Simulation summary

[r²SCAN] Ni25Si9 in P-3: net magnetic moment = 0.0 μB/atom
[r²SCAN] Ba3Ge2N2 in P2_1/m: net magnetic moment = 0.0 μB/atom
[HSEsol] Li7FeTa8O24 in P1 (remark: the magnetic order is undecided): net magnetic moment = 0.0 μB/atom
[r²SCAN] Pt5Cu4 in I4/mmm: net magnetic moment = 0.0 μB/atom
[r²SCAN] Rb2Nb3F9 in C2/m: net magnetic moment = 0.0 μB/atom
[r2SCAN+rVV10] dinitrogen tetroxide in P2_1/c: net magnetic moment = 0.0 μB/atom
[r2SCAN+U] LiVSi2O6 in P2_1/c: net magnetic moment = 0.0 μB/atom
[HSE06] In3VO6 in Ia-3: net magnetic moment = 0.0 μB/atom
[r²SCAN] Ag2GeSe2S in Cmc21: net magnetic moment = 0.0 μB/atom
[optB86b-vdW] La4Te2Br3 in P-3m1: net magnetic moment = 0.0 μB/atom
[HSE06] lanthanum magnesium hexaaluminate in P6_3mc: net magnetic moment = 0.0 μB/atom
[r2SCANh] Ga16Mo7SeO48 in Fmmm: net magnetic moment = 0.0 μB/atom
[r²SCAN] ZrV15P64 in C2: net magnetic moment = 0.0 μB/atom
[r²SCAN] TiNiZn2 in Fm-3m: net magnetic moment = 0.0 μB/atom
[r²SCAN] Sc2CuSi in P2_1/m: net magnetic moment = 0.2 μB/atom
[r²SCAN] Y9In3O2 in P-3m1 (remark: the magnetic order is undecided): net magnetic moment = 0.2 μB/atom